DFT results

Crystal; Space group; Case; Method; Remark; Result
monoclinic P21/c Hf₀.₅Zr₀.₅O₂; -; +2% biaxial strain relative to the polar phase's (111) plane, lowest-energy orientation for this phase, one Hf₁₆Zr₁₆O₆₄ SQS cell; DFT-PBEsol; not checked against measurements; "shortest edge of the pseudocubic cell 4.942 Å; middle edge of the pseudocubic cell 5.105 Å; longest edge of the pseudocubic cell 5.319 Å"
amorphous SiO2 with 4.1 OH per nm²; -; "Si atom (in H8NSi3; bonded to 2 H and N, and to O of the surface) of the adsorbed product of the step O-H* + SiH3(NSi2H6) → O-SiH2(NSi2H6)* + H2, coverage 0.69 per nm²"; r²SCAN ΔSCF on r²SCAN+rVV10 geometries; "not checked against measurements; one small patch, and a learned potential made the glass; the surface is metastable, as it has a lower form; the product may have lower forms"; "core-level Si 2p3/2 binding-energy shift (relative to Si bonded to 3 H and N in gaseous SiH3(NSi2H6)) 0.34 eV; initial-state part of the Si 2p3/2 shift (relative to Si bonded to 3 H and N in gaseous SiH3(NSi2H6)) 0.92 eV; final-state (screening) part of the Si 2p3/2 shift (relative to Si bonded to 3 H and N in gaseous SiH3(NSi2H6)) -0.58 eV"
diamond cubic Si; Fd-3m; C on Si's site next to interstitial Cr, charge 0, spin 2, about Cs symmetry, nucleus: Si with 4 Si at 2.36 Å, 3.3 Å from the atom with the most spin; DFT-HSE06; the isotropic part lacks core polarization; "principal ²⁹Si hyperfine value (smallest in size) -7.78 MHz; principal ²⁹Si hyperfine value (middle in size) -8.57 MHz; principal ²⁹Si hyperfine value (largest in size) -9.12 MHz"
amorphous multicomponent oxide with In, Ga and Zn cations in a mole ratio of 4:1:1; -; "In atom (bonded to 4 O; 1.74 Å from the defect) at an O vacancy holding one H (charge -1; as H on metal; the missing O was bonded to 4 In; nearest metals Ga at 1.7 Å, In at 1.7 Å, In at 1.8 Å, In at 3.2 Å and Zn at 3.6 Å)"; DFT-r2SCAN; "such values missed their lab check, which had only other elements; a learned potential made the glass; it may ionize in a larger cell; metals trap two of the electrons, and in HSE06 such forms are almost never as stable as charge +1"; "quadrupole coupling C_Q of ¹¹⁵In -140 MHz; field-gradient asymmetry η 0.26"
Ti3SiC2; P63/mmc; averaged over orientations, single crystal with fully diffuse surfaces; PBEsol + a Boltzmann size-effect model; "not checked against measurements; its bulk resistivity comes from a calculation that missed its lab check"; "square-wire resistivity at 295 K (5 nm wide) 47.3 μΩ cm; square-wire resistivity at 295 K (10 nm wide) 31.3 μΩ cm; square-wire resistivity at 295 K (20 nm wide) 23.2 μΩ cm; square-wire resistivity at 295 K (50 nm wide) 18.5 μΩ cm"
layered perovskite Sr₃Ti₂O₇ (Ruddlesden-Popper type) with Sn occupying 2 of the Ti sites in every 2 formula units; -; lowest arrangement found, stress-free, space group P21/m, the ideal Ruddlesden-Popper cell's axes a ≤ b, single domain at 0 K and fixed strain; r²SCAN+rVV10 with PBEsol's Born charges and ε∞; this method missed its lab check; "permittivity between fields of ±1 MV/cm (along b) 27.6; polarization induced by 1 MV/cm (along b) 2.36 μC/cm²; energy density stored at 1 MV/cm (along b) 1.18 J/cm³"
TaC/o-Hf₀.₅Zr₀.₅O₂/TaC stack in short circuit ((001)-oriented Pca2_1 film, Ta-terminated (111) electrodes); -; 8 cation planes thick, ordered alloy, rock-salt TaC strained to fit the film, abrupt single-domain model, polarization counted from cubic fluorite, at the interface that the polarization points toward; r²SCAN+rVV10; not checked against measurements; "areal density of contacts from the film's Zr to the electrode's Ta 15.1 per nm²; shortest length of contacts from the film's Zr to the electrode's Ta 2.93 Å; mean length of contacts from the film's Zr to the electrode's Ta 3.38 Å"
the reaction AlH2(dmap)* → AlH2* + dmap* on Al-terminated θ-CuAl2(001); -; dmap: 1-dimethylamino-2-propoxide; RPBE//rev-vdW-DF2; this method puts whole depositions too far uphill; reaction energy (each species adsorbed separately) 0.46 eV
the gas-phase dissociative electron attachment e⁻ + SiCpF3 → SiCpF2⁻ (rearranged) + F; -; -; PBE0-D3(BJ)//ωB97X-D3(BJ); not checked against measurements; thermochemical threshold energy at 0 K 4.57 eV
ZrN; #225; free-standing 0.78 nm diameter [100] nanowire, Zr₉N₉ per period, 18 atoms in total; RPBE on rescaled r²SCAN geometries; this method missed its lab check on elements' work functions; work function 2.10 eV
YAl3N4; Cm; Na on Y's site, an ordered alloy; DFT-r2SCAN; this charge state isn't settled; "distance from the Na atom to its nearest neighbour, N (charge +2) 2.09 Å; displacement of the Na atom from the lattice site (charge +2) 0.48 Å; distance from the Na atom to its nearest neighbour, N (charge +1) 2.09 Å; displacement of the Na atom from the lattice site (charge +1) 0.51 Å"
Ti₅Si₃; #193; V_Ti migration, self-diffusion, chemical potential range limited by elemental solids or spontaneous vacancy formation, neighboring compounds on the phase diagram disregarded; PBEsol on r²SCAN geometries; "the same calculation in r2SCAN missed its lab check; diffusion in real samples may be far faster"; "activation energy of diffusion with equilibrium vacancies (Ti-rich) 5.89 eV; activation energy of diffusion with equilibrium vacancies (Si-rich) 4.54 eV"
amorphous InGaZnO₄ with a low mass density of 4.75 g cm⁻³; -; "O atom (bonded to 2 In and 1 Ga; 2.83 Å from the defect) at an O vacancy holding one H (charge +1; as H on metal; the missing O was bonded to 3 In; nearest metals In at 1.9 Å, In at 2.1 Å, In at 2.1 Å, Zn at 3.2 Å and Zn at 3.4 Å)"; DFT-r2SCAN; "such values missed their lab check; a learned potential made the glass"; "quadrupole coupling C_Q of ¹⁷O 2.98 MHz; field-gradient asymmetry η 0.74"
adsorbed BF₃ on a fluorinated monoclinic HfO₂ (-111) surface carrying 18.3 F atoms per nm²; -; intact molecule, surface coverage 0.76 nm^-2; HSE06-D3//r²SCAN+rVV10; "not checked against measurements; the surface is metastable, as it has a lower form; a bond of the surface opens"; adsorption energy (negative if bound) -0.53 eV
charge-compensated Y-doped tetragonal ZrO₂ (P42/nmc) with Y on 6.25% of cation sites and vacancies on 1.56% of O sites; -; -2% biaxial strain relative to the polar phase's (001) plane, lowest-energy orientation for this phase, one Zr₃₀Y₂O₆₃ SQS cell; HSE06 on r²SCAN+rVV10 geometries; not checked against measurements; calculated band gap (counting any defect levels) 5.6 eV
amorphous In-Ga oxide (In:Ga = 1:1); -; "Ga atom (bonded to 4 O; 3.82 Å from the defect) at an O vacancy (charge +2; the missing O was bonded to 3 In and 1 Ga; nearest metals In at 2.2 Å, Ga at 2.3 Å, In at 2.5 Å, In at 2.6 Å and Ga at 3.8 Å)"; DFT-r2SCAN; "such values missed their lab check; a learned potential made the glass"; "quadrupole coupling C_Q of ⁷¹Ga -21.9 MHz; field-gradient asymmetry η 0.54"
polar orthorhombic Hf₀.₅Zr₀.₅O₂ (space group 29) with cation-site Mg at 3.12% and compensating O vacancies on 1.56% of the O sublattice; -; -1% biaxial strain relative to the polar phase's (001) plane, lowest-energy orientation for this phase, one Zr₁₆Hf₁₅MgO₆₃ SQS cell; r²SCAN+rVV10; -; "effective coordination number of O 3.4; mean bond length of O 2.126 Å"
chlorinated α-Al2O3(0001), with 5.1 terminal Cl and 5.1 bridging OH per nm²; -; "band of the antisymmetric Al-O stretch of OH bonded to three Al (mixed with the skeletal bend at OH bonded to three Al; motion of the slab's own bonds; 7 modes per cell), computational cell 1.4 nm² in area"; DFT-PBEsol; such values missed their lab check in r2SCAN+rVV10; harmonic wavenumber (intensity-weighted mean) 629 cm-1
aqueous cleavage of the Zn-O bond of Zn(OH)(H2O)2-OZn(OH)(H2O)2 (a cluster model of an oxide of In, Ga, Zn or Sn, such as IGZO or ITO) by two HF; -; 3 more waters included explicitly, 1 mol dm⁻³ etchant with its components already associated, metal first takes up the new ligand; r²SCAN-D4/SMD//B3LYP-D4; "this method missed its lab check; includes the metal's uptake of water; the metal may hold too few waters; forms with a further bridge, which can be much lower, were left out"; Gibbs energy of the product complex relative to the separated reactants (25 °C) -63.9 kJ/mol
Ba/W co-substituted Pca2₁ ZrO₂ (Ba on 6.25% of cation sites, W on 6.25% of cation sites); -; stress-free, one Zr₂₈Ba₂W₂O₆₄ SQS, monodomain, 1 = long axis, 3 = polarization direction with fluorite as the nonpolar reference; DFT-r2SCAN; "not checked against measurements; the polar phase is strongly distorted; uncertain, as one strain is very soft"; "piezoelectric constant d31 -24.3 pm/V; piezoelectric constant d32 8.0 pm/V; piezoelectric constant d15 -12.4 pm/V; piezoelectric constant d24 49.6 pm/V"
β-Si3N4(0001) with 6.0 NH2 and 6.0 NH per nm²; -; "Si atom (in Cl2Si; bonded to 2 Cl, and to N of the surface) of the adsorbed product of the step N-SiCl3* + H → N-SiCl2* + HCl (earlier: SiCl4 binds at N-H and loses Cl as HCl), coverage 0.67 per nm²"; r²SCAN+rVV10; the product may have lower forms; "shortest bond length Si-Cl 2.07 Å; longest bond length Si-Cl 2.09 Å; bond length Si-N (to the surface) 1.68 Å; height above the adsorbate-free surface's top heavy atom 1.4 Å"
electron-impact ion-pair formation from gas-phase Cu(CO) giving CO⁺ + Cu⁻; -; -; B2GP-PLYP-D3(BJ)//ωB97X-D3(BJ); not checked against measurements; thermochemical threshold energy at 0 K 13.41 eV
clean W(110); -; reaction W(CO)6 → W(CO)5* + CO* (dissociative adsorption), slab model with a 1.13 nm² lateral cell; r²SCAN+rVV10; "this method missed its lab check on barriers; a barrierless path may exist; a higher saddle may lie on the way; a lower path may exist; the saddle covers only a later part of the step"; "activation barrier (from the start of the path) 0.24 eV; transition-state energy (relative to the separated reactants) -5.30 eV; reverse barrier 0.66 eV"
V; Im-3m; H migration by the interstitial mechanism, no tunneling, under 1 bar of H2, as if the solution stayed dilute and no compound formed; r²SCAN + harmonic transition-state theory; "this method missed its lab check on activation energies; run without spin, though r2SCAN would give the crystal moments; rough, as the barrier is comparable to kT; beyond the dilute limit, so only a formal value"; "log10 of the permeability in atoms/(m s) (100 °C) 23.7; log10 of the permeability in atoms/(m s) (400 °C) 21.7; log10 of the permeability in atoms/(m s) (800 °C) 20.8"
Ru(0001), with a quarter layer of O in hcp hollows (2×2); -; "C atom (bonded to H and 2 C; one of 5 alike) of intact adsorbed aniline, coverage 0.99 per nm²"; r²SCAN ΔSCF on r²SCAN+rVV10 geometries; not checked against measurements; "core-level C 1s binding-energy shift (relative to C bonded to H and 2 C in gaseous aniline, 1.39 and 1.39 Å from its heavy neighbours, after adding the adsorbate-free surface's work function) -0.53 eV; initial-state part of the C 1s shift (relative to C bonded to H and 2 C in gaseous aniline, 1.39 and 1.39 Å from its heavy neighbours, after adding the adsorbate-free surface's work function) 1.32 eV; final-state (screening) part of the C 1s shift (relative to C bonded to H and 2 C in gaseous aniline, 1.39 and 1.39 Å from its heavy neighbours, after adding the adsorbate-free surface's work function) -1.85 eV"
Os2Al3; I4/mmm; randomly placed Os vacancies, 6.0 per 100 lattice sites, or 15% of the Os sites; LDA on PBEsol geometries; -; density of states at the Fermi level 0.33 states/(eV atom)
1T-HfS₂; #164; interstitial As (Asᵢ); DFT-HSE06; "a lower state may be missing; this method missed its lab check"; "transition level above valence band (+1/-1) 1.53 eV; transition level below conduction band (+1/-1) 0.30 eV"
Ta-site K in amorphous Ta₃₆Si₁₄N₅₀; -; averaged over sites; DFT-r2SCAN; a learned potential made the glass; "Bader charge of K 0.66 e; Bader volume of K 13.0 Å³; magnetic moment of K 0.0 μB; distance from K to its nearest atom 2.41 Å"
vapor-phase SiH(OH) splitting into neutral SiH and OH fragments; -; -; B2GP-PLYP-D3(BJ)//ωB97X-D3(BJ); not checked against measurements; bond dissociation energy at 0 K 5.07 eV
wurtzite-structure GaN containing 25 at.% strontium and 25 at.% germanium relative to total cations; -; stress-free, Ga₂₄Sr₁₂Ge₁₂N₄₈ SQS supercell, one configuration, monodomain; DFT-r2SCAN; "not checked against measurements; the gap is narrow, which makes responses unsure"; "piezoelectric constant e33 0.77 C/m²; piezoelectric constant e31 -0.10 C/m²; piezoelectric constant e15 -0.10 C/m²; piezoelectric constant e31,f of a clamped film -0.38 C/m²"
substitutional Fe on the Mo site in freestanding 2H-MoTe₂ monolayer; -; -; r²SCAN+rVV10; -; most stable charge with Fermi level in mid gap 0.00 e
reaction Co(Me-amd)* → Co(CH3NC(CH2)NCH3)* + H* on Si-terminated CoSi2(111); -; Me-amd: N,N'-dimethylacetamidinate; rev-vdW-DF2; this method puts whole depositions too far uphill; reaction energy (each species adsorbed separately) 0.83 eV